Compound; Symmetry; System; Method; WF [eV]
PdNiSi2; Pmc2_1, no. 26; (010) surface plane, thickness t = 17.5 Å; r2SCAN meta-GGA; 4.3